* water-solvated [Sn(SO4)(H2O)3] complex, distorted seesaw, singlet, ligand bound by 1 sulfuryl O; ligand, in any protonation state: sulfate: B3LYP-D4/C-PCM with no outer waters length of the O–H bond to the most positive H atom 0.973 Å, zero point energy EZP 237.8 kJ/mol, ligancy of Sn 4
* CoSi2(111) without adsorbates, its outer trilayer consisting of one Co plane between two Si planes, Br atom (bonded to Si and Co of the surface) of adsorbed atomic Br, adsorbed at an areal density of 0.91/nm²: RPBE ΔSCF on r²SCAN+rVV10 geometries (remark: its lab check passed, but had no case like this) EB(Br 3d5/2) (EF = 0, calibrated to one experimental line) 69.05 eV
* CH2CCHCH* + O* → CHCHCCH* + OH* on Ru(10-15): rev-vdW-DF2 (remark: not checked against measurements) reaction energy for separately adsorbed reactants and products 0.11 eV
* gas-phase dissociation Si(NMe2)(OMe)3 → Si(OMe)3 + NMe2: PBE0-D3(BJ)//ωB97X-D3(BJ) (remark: not checked against measurements) D_0 4.15 eV
* cubic Co (Fm-3m), free-standing (111) nanofilm (thickness 2.2 nm), 11 ML thick: r²SCAN on rescaled PBEsol geometries (remark: this method missed its lab check on elements' work functions) workfunction ϕ 5.10 eV
* diamond-cubic Ge (Fd-3m), Ta_i migration, path: the lowest for long-range travel, charge +2: DFT (PBEsol) (remark: the same calculation in r2SCAN missed its lab check) migration volume ΔVm = ∂Em/∂P 15.4 Å3, rate of change of the diffusion barrier with equibiaxial tensile strain in the (001) plane -76 meV/%, min. dE_m/dε over orientations (uniaxial stress ∥ [110], tensile ε > 0) -50 meV/%, largest (most positive) strain coefficient of the migration energy among orientations, under uniaxial tension along [110] -24 meV/%
* gaseous [MoI5]2: PBE0-D3(BJ) (remark: a ground state's spin is unsure) EBS − ET (broken-symmetry singlet vs triplet) -0.6 kJ/mol
* intermediate in the aqueous cleavage of the Si-Ge bond of Si(GeH3)(OH)2-GeH3 (a cluster model of SiGe) by water (helped by F⁻), 3 further explicit waters, etchant at 1 mol/L, direct path with no adduct; at this point: with the bond broken and a new group on the center: ωB97M-V/SMD//B3LYP-D4 central Si atomic charge (IAO) 1.55 e, q_IAO(leaving Ge) -0.34 e
* a shorted capacitor of polar (Pca21) Hf0.5Zr0.5O2 (001) between Ti-ended TiN(111) electrodes, 8 cation planes thick, ordered alloy, rock-salt TiN strained to fit the film, abrupt single-domain model, polarization counted from cubic fluorite, polarized from bottom to top, with one O vacancy between cation planes 3 and 4 from the bottom, on a site that is fourfold in the bulk, one per 79 Å², neutral cell: r²SCAN+rVV10 (remark: not checked against measurements; the film became distorted at an interface) post-relaxation distance from the vacant lattice site to the closest Zr 2.09 Å, post-relaxation distance from the vacant lattice site to the closest O 2.45 Å, post-relaxation distance from the vacant lattice site to the closest Hf 2.24 Å
* beta-Si3N4, titanium interstitial, lowest-energy state along the hop path: DFT (PBEsol) (remark: the supercell may bias an open shell's anisotropy; not checked against measurements) lowest eigenvalue of the elastic dipole tensor in charge state +2, with the Fermi level at the VBM (positive for lattice expansion) 2.5 eV, median eigenvalue of Pij for q = +2 and EF = Ev (positive = lattice expansion) 3.9 eV, largest principal elastic dipole component, q = +2, Fermi level referenced to and set at the VBM (positive sign for lattice dilation) 3.9 eV
* amorphous mixed oxide of indium, gallium and zinc in the atomic proportions 2:1:1, O atom (bonded to 1 In, 1 Ga and 2 Zn; to 3 In and 1 Ga without the defect; 3.79 Å from the defect) at an O vacancy holding one H (charge -1; as H on metal; the missing O was bonded to 3 In and 1 Zn; nearest metals In at 2.0 Å, In at 2.1 Å, Zn at 2.3 Å, In at 2.5 Å and Zn at 3.3 Å): r2SCAN meta-GGA (remark: such values missed their lab check; a learned potential made the glass; it may ionize in a larger cell; metals trap two of the electrons, and in HSE06 such forms are almost never as stable as charge +1; includes a lasting rearrangement of the glass) C_Q (e²qQ/h) of ¹⁷O 2.67 MHz, asymmetry parameter of the nuclear quadrupole interaction 0.65
* CuAu-ordered GaAlAs2 (P-4m2), interstitial Cr, an ordered alloy: r2SCAN meta-GGA nearest-neighbour Cr–Ga distance, charge state 0 2.50 Å